| Crystal | Symmetry | System | Functional | Remark | Quadrupole coupling eQVzz/h of ⁹¹Zr [MHz] |
|---|---|---|---|---|---|
| monoclinic ZrO2 | P21/c | Pd on Zr's site, charge -1, spin 1/2, about C1 symmetry, nucleus: Zr with 7 O at 2.00 to 2.32 Å, 3.94 Å from the atom with the most spin | PBEsol on HSE06 geometries | not checked against measurements | -30.9 |